| Crystal | Symmetry | Functional | Effective mass of holes in the b direction [mₑ] | Hole effective mass at 2° from the a axis [mₑ] | Effective mass of holes at 2° to the ab-plane normal [mₑ] |
|---|---|---|---|---|---|
| Cu2 Hf1 Se3 | P21/m | r2SCAN+rVV10 | 0.30 | 32 | 37 |